Calculated properties

According to LAK on r2SCAN geometries, an O atom (bonded to 2 Ga and 1 Zn; 2.59 Å from the defect) at an O vacancy holding one H (charge -1; as H on metal; the missing O was bonded to 2 Ga and 1 Zn; nearest metals Ga at 1.7 Å, Ga at 1.8 Å, Zn at 3.1 Å, Zn at 3.3 Å and In at 3.4 Å) in low-density amorphous structure of InGaZnO$_4$ at 5.24 grams per cubic centimetre (remark: such values missed their lab check; a learned potential made the glass; metals trap two of the electrons, and in HSE06 such forms are almost never as stable as charge +1) has an oxygen-17 quadrupolar coupling C_Q of 4.67 MHz.